- Si_Ni in NiSi2(111) (Si termination, depth 0.7 Å): rev-vdW-DF2 height of Si above the clean surface's top atoms -0.22 Å, displacement of Si from the lattice site 0.50 Å, distance from Si to the nearest Si 2.45 Å, Bader charge of Si -0.11 e, largest displacement of a host atom 0.29 Å
- Si_Nb in NbSi2(10-12) (Si termination, depth 3.3 Å): rev-vdW-DF2 height of Si above the clean surface's top atoms -3.15 Å, displacement of Si from the lattice site 0.79 Å, distance from Si to the nearest Si 2.41 Å, distance from Si to the nearest Nb 2.74 Å, Bader charge of Si -0.19 e, largest displacement of a host atom 0.35 Å